First-principles data

We ran HSE06+BSE on HfZrO4 (space group Pmmn) (+1.5% shear strain between [010] and [100]) and found that its refractive index n at 589 nm with electron-hole interaction is 2.305.
We ran HSE06+BSE on ordered AuAlS₀.₅Se₁.₅ (space group C2) and found that its refractive index n at 589 nm with electron-hole interaction is 3.056.
We ran HSE06+BSE on BaZnOS (space group P6₃mc) and found that its refractive index n at 589 nm with electron-hole interaction is 2.397.
We ran G0W0+BSE on ordered Mg₀.₅Zn₀.₅O (space group R3m) (+1.2% isotropic strain within the (101̄0) plane) and found that its refractive index n at 589 nm with electron-hole interaction is 1.960.
When CaPbHf₂O₆ (space group Imm2) is calculated with HSE06+BSE, the refractive index n at 589 nm with electron-hole interaction is 2.406.
When orthorhombic MgSiN₂ (space group Pna2₁) (+2.25% isotropic strain within the (100) plane) is calculated with HSE06+BSE, the refractive index n at 589 nm with electron-hole interaction is 2.165.
We ran HSE06+BSE on zinc-blende Si₀.₅Ge₀.₅ (3 GPa) and found that its refractive index n at 589 nm with electron-hole interaction is 4.499.
We ran G0W0+BSE on AlB3N4 (space group P-4m2) (+1.5% uniaxial strain along [110]) and found that its refractive index n at 589 nm with electron-hole interaction is 2.154.
When RaP₂O₆ (space group P3̄1m) is calculated with HSE06+BSE, the refractive index n at 589 nm with electron-hole interaction is 1.859.
We ran HSE06+BSE on ordered MgS₀.₅Se₀.₅ (space group R3̄m) and found that its refractive index n at 589 nm with electron-hole interaction is 2.589.
We ran HSE06+BSE on ScLuO₃ (space group P6̄m2) and found that its refractive index n at 589 nm with electron-hole interaction is 2.010.
We ran G0W0+BSE on BaAl₂S₄ (space group I422) and found that its refractive index n at 589 nm with electron-hole interaction is 2.156.
When ordered In₀.₅Ga₁.₅O₃ (space group R3̄) (with the lattice vectors of InAl₃O₆) is calculated with HSE06+BSE, the refractive index n at 589 nm with electron-hole interaction is 1.996.
When ordered RbNa₀.₅Li₀.₅Se (space group P4̄m2) is calculated with G0W0+BSE, the refractive index n at 589 nm with electron-hole interaction is 2.093.
When 4H-ZnS (space group P6₃mc) (-1.2% uniaxial strain parallel to [112̄0]) is calculated with HSE06+BSE, the refractive index n at 589 nm with electron-hole interaction is 2.562. As measured, unstrained ZnS (zincblende, F-43m) has a refractive index of 2.25 (at 10600 nm).
We ran HSE06+BSE on 4H-SiC (space group P63mc) (+3% biaxial strain in the (10-10) plane) and found that its refractive index n at 589 nm with electron-hole interaction is 2.737. As measured, unstrained SiC (4H, P63mc) has a refractive index of 2.64 (at 600 nm).